Simulation summary

Q: What does MACE-MPA-0 (machine-learned potential) give for SrCdCu4O6 (space group Pmm2) (remark: doubtful: the cell and its end members may not have kept one structure)?
A: The enthalpy of mixing ΔH_mix from the Pmmn end members SrCu₂O₃ and CdCu₂O₃ is 2.784 meV per atom.